We ran HSE06 ΔSCF on r2SCAN+rVV10 geometries on a C atom (in a molecule with no bond to the surface; bonded to 3 H and N; one of 6 alike) of intact adsorbed SiH(NMe2)3 on amorphous SiO2 bearing 4.1 OH groups per square nanometer (θ = 0.69 nm⁻²) (remark: its lab check passed, but had no case like this; one small patch, and a learned potential made the glass; the surface is metastable, as it has a lower form) and found that its core-level C 1s binding energy (from the vacuum level of the adsorbate-free surface, calibrated to one measured line) is 291.11 eV.